Calculated properties

When tetragonal Br1 Cl4 Cs2 Mn1 in No. 123 (double counting: following, kelvin: 600) is calculated with PBEsol+DMFT at 600 K, the proportion of states on the magnetic ions at that gap's poorer edge is 37 %. When orthorhombic Cu2 Nb1 S4 Tl1 in No. 40 is calculated with r²SCAN+rVV10, the density is 5.11 g/cm³, the decomposition energy (negative if stable) is -2 meV/atom and the cohesive energy is 4.44 eV/atom.